Calculated properties

PET-MAD-S 1.6 (machine-learned potential) predicts that Lu$_2$Pt (Pnma) has a cell volume per atom of 22.6 Å3/atom.

DFT (r2SCAN) predicts that MnCuSn (Pnma) has a density of states within about 0.4 eV of the Fermi energy of 0.493 states/eV per atom, a spin polarisation of the electronic states near the Fermi level of -39.84 % and a highest spin moment of any atom of 3.872 μB.

PET-OMat-S (machine-learned potential) gives Hg$_3$ZnSe$_2$Te$_2$ (R3m) a compression modulus of 39 GPa.

DFT (r2SCAN) predicts that UAl$_2$ (uranium dialuminide) (Fd-3m) (+0.8% uniaxial deformation along [001]) (remark: doubtful) has a cell volume per atom of 19.2 Å3/atom.

SG4 gives CoPt$_2$Ni$_3$Si$_6$ (P4mm) (+1% uniaxial deformation along [110]) a cell volume per atom of 12.4 Å3/atom.

DFT (r2SCAN) predicts that NaScTe$_2$ (R-3m) has an enthalpy of formation of -1.42 eV per atom.

DFT (r2SCAN) gives BaScPd$_2$Sb$_2$ (P-3m1) an enthalpy of formation of -1.09 eV per atom.

hybrid DFT (HSE06) predicts that Cu4Hg2SiGeS4Se4 (P1) (-1.6% biaxial strain in the (010) plane) has a theoretical minimum vertical band gap of 1.133 eV, an energy relative to the unstrained structure of 4.792 meV/atom and a half-trace of the in-plane stress tensor (compression negative) of -2.142 GPa.

DFT (PBEsol) gives Mg$_2$ZrPbO$_6$ (R3) (+1% equibiaxial strain in (0001)) an electron band mass of 0.50 m_e.

DFT (r2SCAN) gives SrCaCu4O6 (Pmm2) an enthalpy of formation of -1.55 eV per atom.

HSEsol gives a nanosheet of In$_2$TeSe (remark: doubtful) an IP of 6.11 eV.

r2SCAN+D3(BJ) predicts that OsHBr$_2$Cl$_4$ (C2/m) has a highest spin moment of any atom of 1.999 μB.